{"compound": "PdAu7Ag4", "space_group": "P-1", "system": "neutral Ag-on-Au antisite (site 4 of 4), 24-atom cell", "method": "r2SCAN+D3(BJ)-ATM", "density of states within about 0.4 eV of the Fermi energy [states/eV per atom]": 0.259}
{"compound": "A15 AuNb3", "system": "Bi incorporated on the Nb sublattice (Bi_Nb), 1 out of 24", "method": "GAM", "density of states within about 0.4 eV of the Fermi energy [states/eV per atom]": 1.136}
{"compound": "GaO2PS2", "space_group": "P1", "system": "Sb incorporated on the P sublattice (Sb_P), 1 out of 6", "method": "BLYP+D3(BJ)", "theoretical largest gap near E_F [eV]": 2.135, "theoretical energy gap between occupied and unoccupied states [eV]": 2.135}
{"compound": "MoNi4", "space_group": "C2/m", "method": "r²SCAN", "a [angstrom]": 4.447, "b-axis lattice constant [angstrom]": 2.563, "lattice parameter c [angstrom]": 10.41, "D_calc [g cm⁻³]": 9.356, "mean nearest-neighbour (NN) spacing [angstrom]": 2.480, "average bond length from Mo to its 12 closest atoms [angstrom]": 2.607}
{"compound": "O7Sr2V2", "system": "slab cut parallel to the (110) plane, slab thickness of about 12 Å, indexed in the ordered cell, O atoms nearest the surface replaced with Se", "method": "HISS", "ionisation energy [eV]": 7.30}
{"compound": "Al4MgO8Zn", "space_group": "R3m", "system": "F incorporated on the O sublattice (F_O) (next to 2 Al, 1 Mg and 1 Zn), 1 out of 16", "method": "r²SCAN", "a [angstrom]": 5.737, "lattice parameter c [angstrom]": 14.37, "average distance from the dopant site to its 4 nearest neighbors [angstrom]": 2.076, "change in average atomic volume [%]": 2.743}
{"compound": "Ni3Ti2", "space_group": "Cmcm", "method": "HSE06", "remark": "doubtful: it includes the strain energy of another functional's geometry", "E_f [eV atom⁻¹]": -0.40}
{"compound": "Sc5P4O", "space_group": "I4", "system": "Ta substituting for Sc (13-fold site), 20% Ta", "method": "r²SCAN", "density of states within about 0.4 eV of the Fermi energy [states/eV per atom]": 0.433}
{"compound": "BaAuZn2Si", "space_group": "I4mm", "system": "(100) surface, 4.4 Å film", "method": "GGA-PBEsol", "work function Φ [eV]": 3.19}
{"compound": "NbS6Sn2", "space_group": "R-3", "system": "2D slab, 1-layer", "method": "HSE06+D3(BJ)", "remark": "doubtful: the cells may differ in a second way, such as a distortion that only some of them made, so their differences needn't come from the stated change", "work function Φ [eV]": 6.07}
{"compound": "MnCo4Ni4", "system": "(100) film, about 11 Å thick (on the ordered crystal's own axes), with Pt for the outermost Ni", "method": "HSEsol", "density of states within about 0.2 eV of the Fermi energy [states/eV per atom]": 0.219, "spin polarization P close to the Fermi level [%]": -5.76, "maximum spin magnetic moment on a single atom [Bohr magnetons]": 3.979}
{"compound": "O6PtSr2Ti", "space_group": "I4/m", "system": "Ga incorporated on the Pt sublattice (Ga_Pt), 1 out of 4", "method": "GGA-PBEsol", "remark": "doubtful: the moment doesn't fit the electron count, so bands are partly filled on this k-mesh", "total spin magnetic moment of the cell [Bohr magnetons]": 0.550, "maximum spin magnetic moment on a single atom [Bohr magnetons]": 0.101}
{"compound": "MoSe8Ti2Zr", "system": "neutral vacancy on the Ti sublattice (V_Ti) in a sheet, periodic cell with 24 atoms", "method": "HSE06", "total spin magnetic moment of the cell [Bohr magnetons]": 0.000, "maximum spin magnetic moment on a single atom [Bohr magnetons]": 0.000}
{"compound": "Au4HfPd4", "space_group": "I4/mmm", "method": "GGA-PBEsol", "V/N [Å3/atom]": 16.2}
{"compound": "K4Ta3NbO12", "space_group": "Im-3m", "method": "vdW-DF-cx", "theoretical largest gap near E_F [eV]": 1.936, "theoretical energy gap between occupied and unoccupied states [eV]": 1.936}
{"compound": "AgAlCd2Se4", "space_group": "I-42m", "system": "(1 0 0) slab, 6.0-Å-thick slab", "method": "r²SCAN", "surface energy [J/m2]": 0.57}
{"compound": "Au4InSb2Sn", "space_group": "I4/mmm", "system": "(1 0 0) slab, 8.5-Å-thick slab", "method": "r²SCAN", "work function Φ [eV]": 4.41}
{"compound": "Ag2Ca3Pd7", "space_group": "C2/m", "method": "r²SCAN", "density of states within about 0.4 eV of the Fermi energy [states/eV per atom]": 0.428}
{"compound": "Rh5V3", "space_group": "Amm2", "system": "neutral vacancy on the vanadium sublattice (v_V) (site 2 of 3), periodic cell with 32 atoms", "method": "r²SCAN", "average outward movement of the atoms coordinating the defect site [angstrom]": -0.032, "maximum host-atom displacement [angstrom]": 0.103}
{"compound": "Co7Ge3Si", "space_group": "P3m1", "system": "Cu incorporated on the Co sublattice (Cu_Co) (next to 6 Co, 2 Ge and 3 Si), 1 out of 21", "method": "GGA-PBEsol", "remark": "doubtful", "total spin magnetic moment of the cell [Bohr magnetons]": 7.619}
{"compound": "Hg4Ni", "space_group": "Im-3m", "system": "neutral Hg antisite on the Ni site (Hg_Ni), periodic cell with 25 atoms", "method": "r²SCAN", "density of states within about 0.4 eV of the Fermi energy [states/eV per atom]": 0.286}
{"compound": "Sc3Ru2In3", "space_group": "P31m", "system": "neutral In-on-Sc antisite, 24-atom cell", "method": "optPBE-vdW", "density of states within about 0.4 eV of the Fermi energy [states/eV per atom]": 0.693}
{"compound": "IrNiY2", "space_group": "Amm2", "system": "(0 1 0) slab, 7.7-Å-thick slab", "method": "LDA", "remark": "doubtful: it includes the strain energy of another functional's geometry", "surface energy [J/m2]": 1.57}
{"compound": "SnO2", "space_group": "Pnma", "measured": "SnO2 (tetragonal, P42/mnm): formation enthalpy -580.7 kJ/mol (298 K)", "method": "LDA", "remark": "doubtful: it includes the strain energy of another functional's geometry", "E_f [eV atom⁻¹]": -1.94}